K2 O1 Se5 Sn2 (P1) by GGA-PBEsol (remark: doubtful: it relaxed to a cell whose proportions differ from the given one's by over 8%) → incompressibility 14 GPa
As1 In4 P3 (P3m1) by PBEsol+D3 (remark: without LO-TO splitting) → highest phonon wavenumber at q = 0 (without LO–TO splitting) 337 cm^-1
Al1 B1 Ga2 N4 (P$\bar{4}$2m), +1.5% biaxial strain parallel to (001) by SOGGA → strain energy per atom 4.321 meV per atom, mean in-plane stress σ$_{∥}$ (positive = tensile) 4.883 GPa
Y$_{2}$Sc$_{2}$GaN$_{5}$ (yttrium scandium gallium nitride) (Immm) by PET-OMAD-S (machine-learned potential) (remark: doubtful: the cell is unstable against strain in DFT) → incompressibility 178 GPa
CsRbPtH2 (R3m) by GGA-PBEsol → effective mass of electrons 0.69 m_e
RbSi (rubidium silicide) (P3m1) by rSCAN → DOS within ~0.2 eV of E$_{F}$ 0.329 states/eV per atom, Fermi velocity averaged over the Fermi surface 3.791 10⁵ m/s
Hf$_{2}$PtS$_{6}$ (hafnium platinum sulfide) (P$\bar{3}$m1), +2% [11$\bar{2}$0] uniaxial strain, lateral dimensions fixed by rVV10 → softest optical mode frequency at q = 0 (negative if unstable) 20.26 cm^-1
Ti2RhAl5 (Cmmm) by r²SCAN → room-temperature resistivity 22 μΩ·cm
MgZnO2 (Pmmn) by r²SCAN → a 3.003 Å, unit-cell parameter b 4.232 Å, length of lattice vector c 5.988 Å, mass per unit volume 5.310 g/cm³, average nearest-neighbor distance 2.100 Å, smallest first-neighbour distance of magnesium 2.095 Å
BeHg$_{4}$Se$_{5}$ (beryllium mercury selenide) (I$\bar{4}$), +1% biaxial strain parallel to (001) by GGA-PBEsol → calculated energy band gap 0.0 eV
Hg1 Mg3 S2 Se2 (R3m) by optB86b-vdW (remark: doubtful: it includes the strain energy of another functional's geometry) → formation enthalpy -1.1 eV atom⁻¹
zinc blende CdO by GGA-PBEsol → formation enthalpy -1.0 eV atom⁻¹; vs observed: CdO (monteponite, Fm-3m): formation enthalpy -258.35 kJ/mol
Sr$_{2}$TaNbO$_{7}$ (strontium tantalum niobium oxide) (Cm), -1.5% biaxial strain parallel to (001) by GGA-PBEsol (remark: without LO-TO splitting) → highest phonon wavenumber at q = 0 (without LO–TO splitting) 871 cm^-1
AgCuAl2Te4 (I-42m) by GGA-PBEsol (remark: without LO-TO splitting) → highest phonon wavenumber at q = 0 (without LO–TO splitting) 336 cm^-1
TiPdAu (I4mm), -1.5% biaxial strain in the (110) plane by GGA-PBEsol → softest optical mode frequency at q = 0 (negative if unstable) 132.0 cm^-1
LaYCu2O4 (P-3m1) by SevenNet-l3i5+D3(BJ) (machine-learned potential) → formation enthalpy -2.3 eV atom⁻¹